{"compound": "monoclinic BiSe2(10-1)/trigonal Mg3Sb2(10-11) interface", "method": "r2SCAN+rVV10 with HSE06 band edges", "VBO (BiSe2 − Mg3Sb2) [eV]": -1.23, "CBO (BiSe2 − Mg3Sb2) [eV]": -0.802}